DFT results

Compound	Space group	Case	experiment	Functional	Result
NaSrRhF6	P312, trigonal	-	-	HISS	calculated minimum direct energy gap 6.072 eV; Hill shear modulus 24.06 GPa; polycrystalline Young's modulus (Hill) 63.57 GPa; c11 88.51 GPa; c12 46.57 GPa; c13 48.34 GPa
beta-SrCN2	-	+1.8% shear strain between [11-20] and [0001]	-	MN12-SX	calculated minimum direct energy gap 4.408 eV
Tl3TeCl	C2/m, monoclinic	-	-	HSE06	calculated minimum direct energy gap 1.237 eV
Sn6SiO8	F-43m, cubic	-	-	HSE06	calculated minimum direct energy gap 2.612 eV; median optical excitation energy 6.076 eV
CaP4	P21/c, monoclinic	-	-	HSE06	calculated minimum direct energy gap 1.737 eV
K2Li2SeTe	P4mm	-	-	HSE06	calculated minimum direct energy gap 3.241 eV
Y3Sc2Al2N7	I4/mmm	-	-	r2SCAN+D3(BJ)	calculated minimum direct energy gap 0.534 eV
TlHSiF6	P1, triclinic	-	-	PBEsol	calculated minimum direct energy gap 5.929 eV
TeAsF	P3m1, trigonal	-	-	r²SCAN	calculated minimum direct energy gap 1.641 eV
Ga3AlPAs3	Pmm2	-	-	AM05	calculated minimum direct energy gap 1.037 eV
CsKAuP	Ama2, orthorhombic	on the lattice of RbKAuP	-	DD-r2SCANH+SOC	calculated minimum direct energy gap 1.903 eV
ordered MgSe0.25Te0.75	R3m, rhombohedral	on the lattice of Mg4STe3	-	r²SCAN	calculated minimum direct energy gap 2.678 eV
Cs2Ag2HfSe3S	P1, triclinic	-	-	ωB97X	calculated minimum direct energy gap 7.700 eV
Hg2Cd3S4Se	R3m, rhombohedral	+2% biaxial strain in the (0001) plane	-	HSE06	calculated minimum direct energy gap 0.770 eV; elastic strain energy 6.247 meV/atom; mean in-plane stress (negative in compression) 1.876 GPa
Hf2Zr2S3Se5	P3m1	+3% biaxial strain in the (0001) plane	-	HISS	calculated minimum direct energy gap 2.236 eV
Mg2Cd3Se5	R3m	-	-	r2SCAN+rVV10	calculated minimum direct energy gap 1.559 eV
SnB2Se4	I422, tetragonal	-	-	HSE06	calculated minimum direct energy gap 2.662 eV
Li2ZnIn2Se4S	Cm, monoclinic	-	-	HSE06	calculated minimum direct energy gap 2.485 eV
Ru2Ge3	P-4c2	+3% biaxial strain in the (001) plane, other dimensions held	unstrained Ru2Ge3 (tetragonal high-temperature phase, P-4c2): band gap = 0.34 eV (high-temperature phase, gap derived from resistivity, resistivity vs temperature)	N12-SX	calculated minimum direct energy gap 0.875 eV
uzonite (As4S5)	-	at 2 GPa	-	HSE06+D3(BJ)	calculated minimum direct energy gap 2.540 eV
Hg3BeSeTe3	Pmm2, orthorhombic	-	-	ωB97X	calculated minimum direct energy gap 4.487 eV
InGaAs2	P3m1	-	Ga0.5In0.5As (alloy, F-43m): band gap = 0.72 eV (polycrystal, 300 K, direct, n = 5e16 to 2.5e18 cm-3, photoconductivity)	HSE06	calculated minimum direct energy gap 0.502 eV
BeCu2BrCl3	Cm, monoclinic	-1.6% biaxial strain in the (010) plane	-	HSE06	calculated minimum direct energy gap 3.877 eV; elastic strain energy 1.825 meV/atom; mean in-plane stress (negative in compression) -0.812 GPa
chalcopyrite AgGaTe2	-	-	band gap = 1.32 eV (chalcopyrite, 298 K, direct)	DD-r2SCANH	calculated minimum direct energy gap 1.262 eV